Calculated properties

Co3Cu4 in Imm2, orthorhombic was studied in MEAM (force field), where its lowest optical phonon at the zone centre (negative if imaginary) equals 77.97 cm⁻¹.

Neutral Cr_Pd (site 2 of 5) in CrGaPd14 in P4/mmm, tetragonal (32-atom host supercell) was studied in r2SCAN+rVV10, where its density of states within about 0.4 eV of the Fermi level equals 1.125 states/eV per atom, its spin polarisation near the Fermi level equals 24.78 % and its largest spin moment on one atom equals 3.452 μB.

F4LiMn (010) in P21/c, monoclinic (slab thickness = 7.0 Å) was studied in HSEsol, where its net moment equals 0.67 μB per atom.

Mn5Ta4Ti in P4/mmm, tetragonal was studied in r2SCAN (remark: without LO-TO splitting), where its top optical phonon equals 341 cm⁻¹.

In_Sn (site 2 of 2) in CuGaO6Sn2 in R3, rhombohedral (1 out of 8) was studied in r2SCAN+SOC, where its density of states within about 0.4 eV of the Fermi level equals 0.546 states/eV per atom.

Within LDA, Mo2NbSe8Ti in Pmm2, orthorhombic is found to have a density of states within about 0.4 eV of the Fermi level of 0.611 states/eV per atom.

Within PBEsol, the (10-10) surface of CoV in P63/mmc (4.1 Å film) is found to have a net moment of 0.07 μB per atom.

Within PBEsol, neutral Vac_Cd (site 3 of 7) in ordered Cd0.875Hg0.125S0.5Se0.5 in P1, triclinic (32-atom supercell, elemental reference states) is found to have a defect formation energy of 3.53 eV.

Within r2SCAN, CsSe8Ti5 in C2/m, monoclinic is found to have a density of states within about 0.4 eV of the Fermi level of 0.656 states/eV per atom.

Ca4PbTe5 in I4/mmm, tetragonal was studied in r2SCAN, where its lattice constant a equals 4.538 Å, its lattice constant c equals 32.11 Å, its density equals 5.050 g/cm³, its mean distance to the nearest neighbour equals 3.192 Å and its shortest distance between two atoms equals 3.181 Å.

In experiments on Ti2N (P42/mnm), a = 4.945, c = 3.034 Å (rutile) and the density is 4.91 g/cm³ (X-ray density). Within r2SCAN, ε-Ti2N in P42/mnm is found to have a lattice constant a of 4.935 Å, a lattice constant c of 3.023 Å, a density of 4.950 g/cm³, a mean distance to the nearest neighbour of 2.072 Å and a shortest distance between two atoms of 2.072 Å.

The (100) surface of SrCu3Ge2 in C2/m (21.3 Å film) was studied in r2SCAN+D3(BJ)+SOC, where its work function equals 3.85 eV.

Cd_In (site 1 of 3) in ordered In0.75Ga0.25P0.5Sb0.5 in Pm, monoclinic (1 out of 12) was studied in PBEsol, where its density of states within about 0.4 eV of the Fermi level equals 0.138 states/eV per atom.

Na substituting for In in InN in F-43m (1 in 16) was studied in r2SCAN+D4, where its net spin moment of the cell equals 2.002 μB and its largest spin moment on one atom equals 0.341 μB.

Within BLYP, Sr2Ag2ZrSe2S3 in C2/m is found to have a theoretical band gap of 0.16 eV.

The (111) surface of Rb2PdF6 in Fm-3m (19.8 Å film) was studied in rev-vdW-DF2 (remark: doubtful: it includes the strain energy of another functional's geometry), where its surface energy equals 0.19 J/m².

Ga3Ti2 (110) in P4/m, tetragonal (slab thickness = 13.2 Å) was studied in HSE06 (remark: doubtful: it includes the strain energy of another functional's geometry), where its surface energy equals 2.19 J/m².

Within r2SCAN, Ga5RhZr3 (10-10) in P-62m, hexagonal (slab thickness = 11.4 Å) is found to have a work function of 3.62 eV.

Within HSEsol, a thin (100)-oriented layer of MoNiRu2 (t_film ≈ 8 Å, surface ∥ parent {11-20}_hex) is found to have a density of states within about 0.2 eV of the Fermi level of 0.732 states/eV per atom.

C4SiTaTi2 (11-20) in P3m1, trigonal (slab thickness = 6.5 Å) was studied in r2SCAN, where its density of states within about 0.2 eV of the Fermi level equals 0.264 states/eV per atom.

Au3Mn (0001) in P63/mmc, hexagonal (slab thickness = 11.7 Å) was studied in PBEsol+DMFT (remark: not the ground state), where its largest lasting moment of a d shell in the paramagnet equals 4.034 μB and its largest instantaneous moment of a d shell equals 4.098 μB.

Cd substituting for Na (site 1 of 2) in Na2LiIrCl6 in R3 (1 in 8) was studied in mBEEF, where its net spin moment of the cell equals 0.995 μB and its largest spin moment on one atom equals 0.203 μB.

Within PBEsol, neutral Vac_O in Na2O4Pd3 in Immm, orthorhombic (36-atom host supercell) is found to have a theoretical widest gap near the Fermi level of 0.240 eV and a theoretical gap between filled and empty levels of 0.240 eV.

Within r2SCAN+SOC, ordered LiBa0.5Ca0.5P (11-20) in P-3m1, trigonal (slab thickness = 4.4 Å) (remark: doubtful: it includes the strain energy of another functional's geometry) is found to have a surface energy of 0.73 J/m².